Simulation summary

Kr in P6₃/mmc, at 8 GPa by HSEsol -> computed bandgap 9.04 eV; vs expt.: Kr (solid) at ambient pressure: band gap = 11.6 eV (between occupied and unoccupied single-particle bands)